monoclinic Ba$_3$P$_2$S$_8$ in P2$_1$/c
functional: r²SCAN+rVV10
volume per atom: 25.6 A^3/atom

monoclinic Si$_4$Y$_5$ in P2$_1$/c
functional: r2SCAN meta-GGA
volume per atom: 23.4 A^3/atom